Computed values

compound  space group  functional  remark  largest atomic moment [μB]  magnetisation [T]  lead of parallel spins over the best other order [meV per magnetic atom]
FeO$_{24}$Pb$_{3}$Sb$_{8}$  P$\bar{3}$1m, No. 162  r2SCAN+U+rVV10  the magnetic order is undecided  3.67  0.09  0.0